| compound | case | method | remark | result |
|---|---|---|---|---|
| clean (110) surface of tungsten | reaction H2 → H* + H*, surface cell area 1.13 nm² | r2SCAN+rVV10 | - | H-H separation in the transition state, bond broken in the reaction 1.04 Å; lower bound on the imaginary frequency of the transition state 624 cm⁻¹; ZPE(TS) − ZPE(separated reactants) 0.02 eV |
| methylated amorphous SiO₂ with 2.8 Si-CH₃/nm² and 1.4 OH/nm² (model of SiOCH) | reaction O-H* + MoCp2H2 → O-MoH(C5H5)2* + H2 (MoCp2H2 = bis(cyclopentadienyl)dihydridomolybdenum), surface cell area 1.45 nm² | r2SCAN+rVV10 | one patch of a glass that a learned potential made; the slab may have a lower form | H-H separation at the saddle point (bond formed in the reaction) 0.79 Å; Mo–O separation at the saddle point for the bond that forms 2.80 Å; dTS(O–H) of the bond cleaved in the reaction 1.71 Å; dTS(Mo–H) of the bond cleaved in the reaction 2.30 Å; lower bound on the imaginary frequency of the transition state 501 cm⁻¹ |
| H-passivated Si₀.₇₅Ge₀.₂₅(001) with a 2×1 reconstruction | reaction H* + H* → H2(g) (recombinative desorption) at the two atoms of one dimer (Si-H and Si-H), 2.41 nm² supercell | r2SCAN+rVV10 | one random arrangement of the alloy | transition-state interatomic distance of the H–H bond made in the reaction 0.96 Å; TS bond length of the shorter of the two Si–H bonds that are cleaved 1.69 Å; TS bond length of the longer of the two Si–H bonds that are cleaved 2.12 Å; lower bound on the imaginary frequency of the transition state 845 cm⁻¹ |
| H-passivated In₀.₅Ga₀.₅P(001) with a 2×2 reconstruction | reaction PH3(g) + H* → PH2* + H2(g) (exchange with a surface group; the molecule's H atom bonds to the surface group's H atom, and the rest of the molecule stays on the surface) at a surface P atom, one H atom per surface dimer, 1.28 nm² supercell | r2SCAN+rVV10 | one random arrangement of the alloy | transition-state interatomic distance of the H–H bond made in the reaction 0.88 Å; TS bond length of the shorter of the two P–H bonds that are cleaved 1.90 Å; TS bond length of the longer of the two P–H bonds that are cleaved 1.92 Å; lower bound on the imaginary frequency of the transition state 384 cm⁻¹ |